Calculated properties

1. a Ge vacancy near the interface of SiO2 on Si0.75Ge0.25(110) strained to Si, 2.8 Å into the Si0.75Ge0.25 from interface 1, at a site bonded to 4 Si: TASK (remark: one site in one model; a nearby site is lower; a lower state of another sort isn't counted; includes a wider rearrangement of the stack; not converged with the cell's size; the same calculation in HSE06 missed its lab check) spacing of the (q/q−1) and (q+1/q) charge transition levels, U_eff = ε(q/q−1) − ε(q+1/q), at q = 0 1.14 eV, spacing of the (q/q−1) and (q+1/q) charge transition levels, U_eff = ε(q/q−1) − ε(q+1/q), at q = -1 0.41 eV
2. the gas-phase protolysis PtF6 + H2O2 → Pt(OOH)F5 + HF: r2SCAN-D4//ωB97X-D3(BJ) (remark: the same calculation in ωB97M-V missed its lab check on activation energies; strong spin-orbit coupling is left out) transition-state enthalpy relative to the separated reactants at 298 K for the triplet pathway -54.9 kJ mol⁻¹
3. β-Ga2O3 (space group No. 12), Fe-on-Ga substitution, charge -1, spin 2, on the Ga site with 6 O at a mean 2.00 Å, about Cs symmetry, nucleus: Ga with 4 O at 1.80 to 1.88 Å, 3.28 Å from the atom with the most spin, mean of 2 alike: HSE06 (remark: rough, as it's sensitive to the k-mesh; the isotropic part lacks core polarization) gallium-69 hyperfine parameter along the principal axis of weakest coupling 1.47 MHz, ⁶⁹Ga principal hyperfine coupling constant (second largest in magnitude) 1.99 MHz, ⁶⁹Ga A-tensor eigenvalue of largest magnitude 3.11 MHz
4. hydroxyl-covered monoclinic HfO2(-111) with OH densities of 2.3 nm⁻² (terminal) and 2.3 nm⁻² (bridging), surface Hf atom (bonded to 6 O, and to Cl of the adsorbate; 1.6 Å below the adsorbate-free surface's top heavy atom; one of 2 alike) beside intact adsorbed AlMeCl2, adsorbate coverage of 0.76 per nm²: r2SCAN ΔSCF on r2SCAN+rVV10 geometries (remark: its lab check passed, but had no case like this; its calibration, in a metal, may not carry over; a bond of the surface opens; less sure for a transition metal in a compound) Hf 4f7/2 core ionization energy (relative to the vacuum level of the surface with no adsorbate, calibrated using one experimental peak) 21.50 eV
5. initial complex of InF3 with GeH4 on the gas-phase ligand-exchange pathway to InHF2 + GeH3F, spin multiplicity 1: ωB97X-D3(BJ) In–F separation for the bond that undergoes scission in the reaction 1.94 Å, Mayer bond order of the In–F bond broken in the reaction 0.81, Ge–H separation for the bond that undergoes scission in the reaction 1.59 Å, Mayer bond order of the Ge–H bond broken in the reaction 0.73, separation of the indium and hydrogen atoms between which the reaction forms a bond 2.07 Å, MBO(In–H) for the bond formed during the reaction 0.21
6. amorphous In-Ga-Zn-O (In:Ga:Zn = 1:1:2), O atom (bonded to 2 In and 1 Zn; to 2 In and 2 Zn without the defect; 2.23 Å from the defect) at an O vacancy (charge +2; the missing O was bonded to 2 In and 1 Ga; nearest metals In at 2.3 Å, In at 2.3 Å, Ga at 3.2 Å, Ga at 3.3 Å and Ga at 3.3 Å): r2SCAN (remark: not checked against measurements; a learned potential made the glass; includes a lasting rearrangement of the glass; without the cell's charged background, about 0.2 eV higher per unit of positive charge; with the core hole its sign may differ) initial-state O 1s binding energy relative to the average for oxygen in the defect-free film -0.05 eV, initial-state ΔBE(O 1s) vs. the same atom without the defect 0.13 eV
7. gas-phase dissociative electron attachment e⁻ + MoCl3(OEt) → MoCl3 + OEt⁻: CCSD(T)//ωB97X-D3(BJ) (remark: not checked against measurements) 0 K thermochemical threshold energy 1.73 eV
8. Sr-doped wurtzite Zn0.67Mg0.33O with Sr on 16.7% of cation sites, zero stress, single Zn24Mg16Sr8O48 SQS, lowest-energy unconstrained switching path found, 48 f.u. reversed: HSE06 on r2SCAN+rVV10 geometries calculated electronic band gap (at the transition state) 3.45 eV
9. atomic N on the Al-terminated γ-TiAl(110) surface, indices of the four-atom cell, the most weakly bound atom of an adsorbed layer of 4.4 N atoms/nm² (3 per cell), with the others left on the surface, most stable site: rev-vdW-DF2 Δz of N from the topmost clean-surface atoms (positive outward) 0.63 Å, d_min(N–Al) 1.83 Å, d_min(N–Ti) 1.89 Å, minimum separation between this N and the remaining N adatoms 3.15 Å, AIM atomic charge q_N -1.96 e
10. oxidation of the Cd–Te bond in the CdTe cluster model Cd(OH)(H2O)2-TeH by Br2 in aqueous solution, reactants plus 3 explicit H2O, etchant conc. 1 M, multistep oxidative route: ωB97M-V/C-PCM//B3LYP-D4 (remark: this method missed its lab check; in ωB97M-V/SMD it lies below a neighboring minimum, so is no barrier from that side; the vibrations don't confirm a saddle; a structure keeps a stray imaginary mode; includes the metal's uptake of water; the metal may hold too few waters) Gibbs energy of the fourth transition state relative to the separated reactants (Cd-Br forms and Cd-Te breaks, 25 °C) -163.6 kJ/mol
11. hydroxylated α-Al2O3(1-102), with 4.1 terminal OH and 4.1 bridging OH per nm², after replacing 5.8 OH per nm² by F, A = 1.22 nm² per surface cell: r2SCAN+rVV10 (remark: a rebuilt layer, which a real surface needn't reach; the starting surface has a lower form) shift of the vacuum level from the unmodified surface, relative to the potential deep in the slab 1.02 eV
12. reaction Si2H6* → SiH3SiH2* + H* on Si-terminated MnP-type RhSi(011) (axes b < a < c) precovered with 4.4 CH2CHCH2 per nm², lateral cell area: 1.58 nm²: RPBE//rev-vdW-DF2 (remark: not checked against measurements; an adsorbed state may be short-lived; the layer rearranges into a higher form than its reference, and a lower one may exist) ΔE_rxn (species adsorbed separately) -0.10 eV
13. ZrSSe/ZrS2 van der Waals bilayer in AbC BcA stacking, upper ZrSSe layer with Se facing ZrS2, S facing vacuum and Zr in between, anion positions in capital letters, lowest plane first, strained to remove the lattice mismatch: optB86b-vdW (remark: not checked against measurements) calculated electronic band gap 0.44 eV
14. Rh(111) (clean), band of the rock of CH3 bonded to three Rh (2 modes per cell) at the reacting site after the step InMe3 → InMe2* + Me*, A_cell = 1.0 nm²: PBEsol (remark: not checked against measurements; the product may have lower forms) absolute IR intensity A per cell (E-field perpendicular to the surface) 0.2 km/mol
15. the reaction HCOOH* → COOH* + H* on Mo(110) precovered with 5.3 I per nm², 1.12 nm² cell: harmonic transition-state theory on rev-vdW-DF2 (remark: this method missed its lab check on clean surfaces' barriers; the barrier may be too high, as the path starts above the reactants' lowest state; the layer rearranges into a higher form than its reference, and a lower one may exist) log10 k_f(200 °C) in s⁻¹ 10.7, log10 k_f(300 °C) in s⁻¹ 11.2, log10 k_f(400 °C) in s⁻¹ 11.6, log10(k_rev/s⁻¹) at 300 °C, per site at unit coverages 5.0
16. wurtzite AlN (space group P63mc), Ca on Al's site next to a vacancy of N, charge -1, spin 1/2, about C1 symmetry, nucleus: Al with 3 N at 1.88 to 1.92 Å, with the most spin: PBEsol on HSE06 geometries (remark: the isotropic part lacks core polarization) a_iso(²⁷Al) 331 MHz, ²⁷Al anisotropic hyperfine constant b (A∥ = a + 2b) 23.3 MHz
17. Si-rich a-SiN:H with 13 at.% H (Si52N56H16 model), reaction Si-Si + NH3 → Si-NH2 + H-Si of one molecule with one Si-Si bond, at one 2.37 Å bond picked as typical, with the attacked Si bonded to 2 N and 2 Si, and the leaving Si to 1 H, 2 N and 1 Si at angles of 100°, 114° and 119° to the bond: PBE0-D3(BJ) on r2SCAN+rVV10 geometries (remark: the glass is a bond-switching model; the highest of 2 saddles; a higher saddle may lie on the way) calculated E_g(Γ) at the transition state 3.91 eV
18. amorphous In-Ga-Zn-O (In:Ga:Zn = 2:3:1), O atom (bonded to 3 In; 3.73 Å from the defect) at interstitial H (charge +1; as a hydroxyl; nearest metals Ga at 2.3 Å, In at 2.6 Å, In at 2.7 Å, In at 2.9 Å and In at 2.9 Å): r2SCAN (remark: not checked against measurements; a learned potential made the glass; without the cell's charged background, about 0.2 eV higher per unit of positive charge; with the core hole its sign may differ) initial-state O 1s binding energy relative to the average for oxygen in the defect-free film -0.30 eV, initial-state ΔBE(O 1s) vs. the same atom without the defect 0.24 eV
19. amorphous In-Ga-Zn-O (In:Ga:Zn = 1:2:1), H atom (of a hydroxyl; nearest O at 0.972 and 2.36 Å; its O has In at 2.17 Å (which has 6 O), In at 2.21 Å (6 O), In at 2.63 Å (5 O)) at an O vacancy with two H 2.2 and 4.7 Å away (charge +2; as one H on metal and a hydroxyl; the missing O was bonded to 2 In, 1 Ga and 1 Zn; the metals nearest to the vacant site are Zn at 2.0 Å, Ga at 2.1 Å, In at 2.5 Å, In at 2.9 Å and Ga at 3.2 Å): r2SCAN (remark: such values missed their lab check, which had only other elements; a learned potential made the glass) ²H quadrupole coupling constant C_Q 0.282 MHz, η (EFG) 0.02
20. (100) silicon substrate, originally bare with buckled dimers in a p(2×2) pattern, that has taken up 0.8 × 10¹⁴ HBr/cm², recoil ejection of SiH from the surface, single 8.174 eV recoil event, entire SiH fragment knocked perpendicularly away from the surface, initially held by 3 Si–Si bonds with its Si atom 2.02 Å lower than the highest atom, lateral cell area 1.18 nm², 0 K: r2SCAN molecular dynamics force on SiH at 7.47 fs (positive back toward the surface) 3.58 eV/Å, force on SiH at 15.62 fs (positive back toward the surface) 4.76 eV/Å, force on SiH at 26.1 fs (positive back toward the surface) 3.99 eV/Å, force on SiH at 39.28 fs (positive back toward the surface) 1.52 eV/Å, force on SiH at 56.06 fs (positive back toward the surface) 0.84 eV/Å, force on SiH at 76.09 fs (positive back toward the surface) 0.24 eV/Å
21. Ni_4 cluster on β-Si3N4(10-10) with 4.5 NH2 and 4.5 NH groups per nm², minimum-energy configuration found, non-reacted with the surface: rev-vdW-DF2 (remark: the same calculation in r2SCAN+rVV10 missed its lab check; an atom lies within the surface; the program warned about an electronic state) cohesive energy per atom of the adsorbed cluster, including its bonding to the surface, vs. free atoms (positive = bound) 2.97 eV
22. surface reaction Ir(cyclo[C(CH2)CHCHCHCH])(chd)(ads) → Ir(chd)(ads) + cyclo[C(CH2)CHCHCHCH](ads) on Ir(100), chd: 1,3-cyclohexadiene: r2SCAN+rVV10//rev-vdW-DF2 (remark: this method puts whole depositions too far uphill; an adsorbate's ring lies on the surface, and has nearly left its metal) ΔE_rxn (species adsorbed separately) -0.16 eV
23. polar orthorhombic (Pca21) HfO2 with Sc on 6.25% of the cation sites and Mo on 3.12% of the cation sites, stress-free, one quasi-random Hf29Sc2MoO64 cell: r2SCAN+rVV10 V per cation 33.00 Å^3, mean polar displacement of the anions from their fluorite sites 0.283 Å
24. GaN (P63mc) with F on 2.78% of the N sites (1.2×10²¹ cm⁻³), periodic array of neutral dopants, at the undoped r2SCAN lattice, site symmetry m, no spin-orbit coupling: HSE06 on r2SCAN geometries (remark: not checked against measurements; another form is close in energy, and other methods may prefer it) calculated mean in-gap impurity-band position ⟨E_IB⟩ − E_VBM 1.55 eV, calculated bottom of the impurity band in the band gap, measured from the valence band maximum 1.18 eV, calculated upper edge of the dopant-induced band in the gap with respect to the valence-band maximum 1.64 eV, occupied fraction of the impurity-derived gap states 100 %, degree of localisation on F of the impurity band in the gap 9 %, contribution of the atoms neighboring F to the in-gap impurity band 41 %